First-principles data

| crystal | symmetry | theory | mean atomic volume [Å3/atom] |
|---|---|---|---|
| Ba2AgIn4Al3 | P-4m2 | r2SCAN | 27 |